{"formula": "tetragonal germanium dioxide", "case": "point defect Fᵢ, in the lowest-lying minimum on its diffusion path", "xc": "HSE06", "remark": "a rival form or path lies close; not checked against measurements", "relaxation volume (charge +1, Fermi level at the valence band top) [Å³]": 11.9, "relaxation volume (charge +1, Fermi level at the conduction band bottom) [Å³]": 20.4}
{"formula": "orthorhombic zirconium disilicide", "sg": "Cmcm, orthorhombic", "case": "antisite–interstitial pair (Zr_Si + Si_i), most stable configuration found", "xc": "r2SCAN", "relaxation volume (96-site supercell) [Å³]": 26.6, "Bader charge of the antisite Zr atom [e]": 0.92, "Bader charge of the interstitial Si atom [e]": -0.46}
{"formula": "aluminum arsenide", "case": "point defect Al_As, charge-state-specific ground-state geometry", "xc": "r2SCAN", "remark": "not checked against measurements", "relaxation volume (charge -1, Fermi level at the valence band top) [Å³]": 10.8, "relaxation volume (charge -1, Fermi level at the conduction band bottom) [Å³]": 13.9, "slope of the formation energy with tensile biaxial strain in the (001) plane (charge -1, Fermi level at the valence band top, minimum over orientations) [meV/%]": -66, "slope of the formation energy with tensile biaxial strain in the (001) plane (charge -1, Fermi level at the valence band top, maximum over orientations) [meV/%]": -28, "slope of the formation energy with tensile strain under uniaxial stress along [110] (charge -1, Fermi level at the valence band top, minimum over orientations) [meV/%]": -33, "slope of the formation energy with tensile strain under uniaxial stress along [110] (charge -1, Fermi level at the valence band top, maximum over orientations) [meV/%]": -14}
{"formula": "bixbyite In2O3", "sg": "Ia-3", "case": "interstitial H next to interstitial O, in its lowest form at each charge", "xc": "r2SCAN", "remark": "not checked against measurements", "relaxation volume (charge +1, Fermi level at the valence band top) [Å³]": 11.6, "relaxation volume (charge +1, Fermi level at the conduction band bottom) [Å³]": 17.0, "slope of the formation energy with tensile biaxial strain in the (001) plane (charge +1, Fermi level at the valence band top, minimum over orientations) [meV/%]": -168, "slope of the formation energy with tensile biaxial strain in the (001) plane (charge +1, Fermi level at the valence band top, maximum over orientations) [meV/%]": -70, "slope of the formation energy with tensile strain under uniaxial stress along [110] (charge +1, Fermi level at the valence band top, minimum over orientations) [meV/%]": -65, "slope of the formation energy with tensile strain under uniaxial stress along [110] (charge +1, Fermi level at the valence band top, maximum over orientations) [meV/%]": -21}
{"formula": "cubic scandium trialuminide", "sg": "Pm3̄m, cubic", "case": "point defect V_Al", "xc": "r2SCAN", "relaxation volume (108-site supercell) [Å³]": -0.8}
{"formula": "NiSi2", "sg": "Fm-3m", "case": "Co on Ni's site", "xc": "r2SCAN", "remark": "not checked against measurements", "relaxation volume [Å³]": -3.5, "slope of the formation energy with tensile biaxial strain in the (001) plane [meV/%]": 21, "slope of the formation energy with tensile strain under uniaxial stress along [100] [meV/%]": 6}
{"formula": "rock-salt TiN", "sg": "Fm-3m", "case": "Cr on Ti's site", "xc": "r2SCAN", "remark": "not checked against measurements", "relaxation volume [Å³]": -1.0, "local moment on the solute [μB]": 2.3, "change in the total moment from the defect [μB]": 2.1, "slope of the formation energy with tensile biaxial strain in the (001) plane [meV/%]": 30, "slope of the formation energy with tensile strain under uniaxial stress along [100] [meV/%]": 12}
{"formula": "gallium nitride", "case": "V_Ga–Be_Ga pair, in the lowest-lying minimum on its diffusion path", "xc": "PBEsol", "remark": "the pair may not be bound; a rival form or path lies close; not checked against measurements", "relaxation volume (charge -4, Fermi level at the valence band top) [Å³]": -1.8, "relaxation volume (charge -4, Fermi level at the conduction band bottom) [Å³]": -24.2}
{"formula": "Ni2Al3", "sg": "P-3m1", "case": "Al vacancy, site of multiplicity 1 and symmetry -3m.", "xc": "r2SCAN", "relaxation volume (135-site supercell) [Å³]": -4.8}
{"formula": "4H-silicon carbide", "case": "point defect Y_Si, charge-state-specific ground-state geometry", "xc": "HSE06", "remark": "not checked against measurements", "relaxation volume (charge 0) [Å³]": 13.9, "slope of the formation energy with tensile biaxial strain in the (001) plane (charge 0) [meV/%]": -417, "slope of the formation energy with tensile strain under uniaxial stress along [100] (charge 0, minimum over orientations) [meV/%]": -170, "slope of the formation energy with tensile strain under uniaxial stress along [100] (charge 0, maximum over orientations) [meV/%]": -155}
{"formula": "zinc-blende GaP", "sg": "F-43m", "case": "Cl on P's site, in its lowest form at each charge", "xc": "r2SCAN", "remark": "not checked against measurements", "relaxation volume (charge +2, Fermi level at the valence band top) [Å³]": 13.0, "relaxation volume (charge +2, Fermi level at the conduction band bottom) [Å³]": 6.9, "slope of the formation energy with tensile biaxial strain in the (001) plane (charge +2, Fermi level at the valence band top) [meV/%]": -82, "slope of the formation energy with tensile strain under uniaxial stress along [110] (charge +2, Fermi level at the valence band top) [meV/%]": -40}
{"formula": "C11b molybdenum disilicide", "case": "point defect Mn_Mo", "xc": "r2SCAN", "remark": "not checked against measurements", "relaxation volume [Å³]": -4.4, "local moment on the solute [μB]": 1.4, "change in the total moment from the defect [μB]": 1.1, "slope of the formation energy with tensile biaxial strain in the (001) plane [meV/%]": 75, "slope of the formation energy with tensile strain under uniaxial stress along [100] [meV/%]": 29}
{"formula": "silicon", "case": "point defect Mg_Si, charge-state-specific ground-state geometry", "xc": "DD-r2SCAN", "remark": "the spin is unsure", "relaxation volume (charge +1, Fermi level at the valence band top) [Å³]": 12.4, "relaxation volume (charge +1, Fermi level at the conduction band bottom) [Å³]": 9.7, "slope of the formation energy with tensile biaxial strain in the (001) plane (charge +1, Fermi level at the valence band top) [meV/%]": -97, "slope of the formation energy with tensile strain under uniaxial stress along [110] (charge +1, Fermi level at the valence band top) [meV/%]": -45}
{"formula": "monoclinic zirconia", "case": "point defect Hᵢ, charge-state-specific ground-state geometry", "xc": "HSE06", "remark": "not checked against measurements", "relaxation volume (charge -1, Fermi level at the valence band top) [Å³]": 2.8, "relaxation volume (charge -1, Fermi level at the conduction band bottom) [Å³]": 3.3, "slope of the formation energy with tensile biaxial strain in the (001) plane (charge -1, Fermi level at the valence band top) [meV/%]": -101, "slope of the formation energy with tensile strain under uniaxial stress along [100] (charge -1, Fermi level at the valence band top) [meV/%]": -78}
{"formula": "Ti2N", "sg": "P42/mnm", "case": "F migration by the interstitial mechanism, at the highest saddle for diffusion along [001], F next to 4 Ti and 4 N", "xc": "r2SCAN", "remark": "rough, from a coarse k-mesh", "relaxation volume [Å³]": 4.7}
{"formula": "HfSiO4", "sg": "I41/amd", "case": "interstitial La, in the lowest form on its migration path", "xc": "HSE06", "remark": "not checked against measurements", "relaxation volume (charge +3, Fermi level at the valence band top) [Å³]": 23.9, "relaxation volume (charge +3, Fermi level at the conduction band bottom) [Å³]": 35.7}